Simulation summary

crystal; space group; case; theory; remark; result
BN; F-43m; interstitial Mo, neutral; DFT (r2SCAN); -; "d(Mo–N) to the closest N atom 2.05 Å; spring constant for stretching between molybdenum and the closest nitrogen atom 19.0 eV/Å²; molybdenum–nitrogen separation for the 2nd to 3rd closest neighbouring nitrogen atoms 2.05 Å; bond-stretching force constant between molybdenum and each of its 2nd to 3rd closest nitrogen atoms 17.8 eV/Å²; distance from Mo to each of its 4th through 6th closest N neighbors 2.07 Å; radial spring constant between molybdenum and the 4th to 6th closest nitrogen atoms 17.9 eV/Å²"
Fe_Mo with an adjacent Se vacancy in freestanding single-layer 2H-MoSe2; -; -; r2SCAN+rVV10; not checked against measurements; formation energy when neutral (from bcc Fe, bcc Mo and solid Se) 4.68 eV
wurtzite AlN; P63mc; Ti on Al's site next to interstitial H, charge -1, spin 1/2, about Cs symmetry, nucleus: N with 3 Al at 1.85 to 1.86 Å and 1 Ti at 2.13 Å, 2.13 Å from the atom with the most spin; r2SCAN on HSE06 geometries; in a test radical the isotropic part was over 25% off the all-electron value; "isotropic hyperfine parameter A_iso of ¹⁴N -0.73 MHz; nitrogen-14 anisotropic hyperfine parameter (A∥ − a)/2 0.98 MHz"
a single Mg adatom on Al(100); -; -; transition-state theory on PBEsol with r2SCAN+rVV10's prefactor; the same calculation in r2SCAN+rVV10 missed its lab check on barriers; "surface-diffusion hop rate per path, lowest-barrier direction, 25 °C 240000 s⁻¹; surface-diffusion hop rate per path, lowest-barrier direction, 100 °C 7.7e+06 s⁻¹; surface-diffusion hop rate per path, lowest-barrier direction, 250 °C 4.1e+08 s⁻¹; surface-diffusion hop rate per path, lowest-barrier direction, 400 °C 3.7e+09 s⁻¹"
PtAl2; Fm-3m; fluorite-type structure, in uniaxial strain normal to (100), lateral lattice held; RPBE; "not checked against measurements; in r2SCAN an instability sets in before the peak"; "ideal strength under uniaxial strain (first maximum of the true stress) 26.7 GPa; nominal tensile strain at the stress maximum 45 %"
gas-phase oxidative addition Pt(CH3)2(cod) + H2S → PtH(CH3)2(cod)(SH); -; cod: 1,5-cyclooctadiene; ωB97M-V//ωB97X-D3(BJ); "this method missed its lab check on activation energies; part of the path wasn't followed, so the barrier may be higher"; activation enthalpy ΔH‡ at 298 K for the singlet pathway from isolated reactants 91.4 kJ/mol
W; Im-3m; adsorbed atomic N on the (110) surface, unreconstructed, with the step along [1-11], on the vicinal (5 4 -1) surface with terraces 11.6 Å wide, one N per 8.2 Å of step, with N at the step, bonded to 2 W of the step's edge and 1 W of the step's foot; DFT (PBEsol); -; "height relative to the unrelaxed step edge -0.01 Å; in-plane offset Δx from the unrelaxed step edge in the step-down direction 1.16 Å; shortest N-W interatomic distance 1.94 Å"
dititanium nitride; P4_2/mnm; substitutional In impurity at the Ti site, element-rich limits at μi = μi(pure element) or where a vacancy formation energy reaches zero, other compounds neglected; optB86b-vdW on r2SCAN geometries; not checked against measurements; "heat of solution of bulk indium at the Ti-rich limit 3.93 eV; heat of solution of bulk indium at the N-rich limit 1.76 eV"
amorphous indium gallium zinc oxide with an atomic ratio of In:Ga:Zn = 1:3:6; -; O atom (of those within 4 Å) whose 1s level changes most at an O vacancy (charge +2); r2SCAN with a full core hole; "such values missed their lab check; a learned potential made the glass; some sites aren't minima in HSE06; most sites include a lasting rearrangement of the glass"; "site-averaged O K-edge XANES centroid (37 sites, range 528–548 eV, broadening 1 eV, aligned to the experimental ZnO peak) 538.57 eV; centre of gravity of the oxygen K-edge X-ray absorption from 528 to 548 eV, with 1 eV broadening and the energy scale set by the measured ZnO peak, smallest of 37 site values 538.13 eV; centroid energy Ec of the O K-edge X-ray absorption spectrum (integration window 528–548 eV, 1 eV broadening, measured ZnO peak as energy calibrant, largest value for 37 sites) 539.08 eV; O K-edge NEXAFS centroid variability between sites (1 SD, n = 37) 0.23 eV; normalized first moment of the O K-edge XAS (528 to 548 eV, 1 eV broadening, aligned to the measured ZnO peak), averaged across the 4 sites with bonds to 2 Ga and 1 Zn 538.77 eV; normalized first moment of the O K-edge XAS (528 to 548 eV, 1 eV broadening, aligned to the measured ZnO peak), averaged across the 3 sites with bonds to 2 Ga and 2 Zn 538.30 eV"
zirconium silicate; I4_1/amd; H in an interstitial position, charge 0, spin 1/2, about C1 symmetry, nucleus: O with 1 Si at 1.61 Å and 2 Zr at 2.16 to 2.19 Å, 2.16 Å from the atom with the most spin; PBEsol on HSE06 geometries; "this charge is never the stable one; the sign means little, as η is near 1"; CQ(¹⁷O) -2.51 MHz
InGaZnO4 (amorphous, 6.9 surface OH per nm²); -; N atom (bonded to 2 C and Hf, and to Ga of the surface) of intact adsorbed Hf(NEtMe)4, surface coverage 0.43 nm⁻²; HSE06 ΔSCF on r2SCAN+rVV10 geometries; "not checked against measurements; one small patch, and a learned potential made the glass; the surface is metastable, as it has a lower form; at best metastable, as a reacted form is lower"; binding-energy offset of the N 1s photoemission line from that of N bonded to one Hf and 2 C in Hf(NMeEt)4 gas 0.59 eV
reaction Ti(N(CH3)2)2Cl2* → Ti(N(CH3)2)Cl2* + N(CH3)2* on Si-terminated C54-TiSi2(111) precovered with 3.7 N(CH3)2 per nm²; -; 1.36 nm² surface supercell; rev-vdW-DF2; "the barrier may be too high, as the path starts above the reactants' lowest state; the layer rearranges into a higher form than its reference, and a lower one may exist"; "d(Ti–N) at the transition state for the bond being cleaved 3.02 Å; imaginary frequency of the transition state (magnitude, rigid slab) 136 cm⁻¹; net Bader charge of the adsorbate at the transition state -0.69 e; ZPVE correction to the forward barrier height 0.09 eV"
ordered Mg0.5Zn0.5Se; P-4m2; Al in an interstitial position, ordered phase of the alloy; G0W0@r2SCAN + r2SCAN+rVV10 relaxation energies; "a lower state may be missing; the host's gap may be too narrow; not converged with the cell's size; not checked against measurements"; "(+/0) thermodynamic transition level above the valence band edge 2.87 eV; (0/-) thermodynamic transition level above the valence band edge 3.11 eV"
amorphous indium gallium zinc oxide with an atomic ratio of In:Ga:Zn = 2:3:1; -; "O atom (bonded to 2 In, 1 Ga and 1 Zn; to 2 In and 2 Ga without the defect; 1.62 Å from the defect) at an O vacancy (charge +2; the missing O was bonded to 1 In, 2 Ga and 1 Zn; nearest metals In at 2.0 Å, Ga at 2.0 Å, Zn at 2.2 Å, Ga at 2.4 Å and Ga at 3.4 Å)"; DFT (r2SCAN); "such values missed their lab check; a learned potential made the glass; includes a lasting rearrangement of the glass"; "¹⁷O quadrupolar coupling constant C_Q 4.28 MHz; electric field gradient asymmetry parameter 0.21"
alpha-alumina; R-3c; substitutional Ni impurity at the Al site, total spin moment of 1 μB in the 0 charge state and 2 μB in the -1 charge state; DD-r2SCAN; "a lower electronic state was found; such barriers missed their lab check, and real ones can be far lower"; activation barrier for capture of a hole at charge -1, Marcus model 0.26 eV
diamond cubic silicon; -; pair made of O in an interstitial position and N in an interstitial position, total spin moment of 0 μB in the +1 charge state and 1 μB in the 0 charge state; HISS; "one charge is never the lowest (negative U); one vibration describes it poorly; other motions may carry the capture; from an extrapolated curve; such barriers missed their lab check, and real ones can be far lower"; activation barrier for capture of a hole at charge 0, Marcus model 0.17 eV